When Ca6SiGeO2 in Imm2 is calculated with r2SCAN+rVV10 (remark: doubtful: it includes the strain energy of another functional's geometry), the enthalpy of mixing ΔH_mix from the Imma end members Ca₃GeO and Ca₃SiO is -0.013 meV atom⁻¹.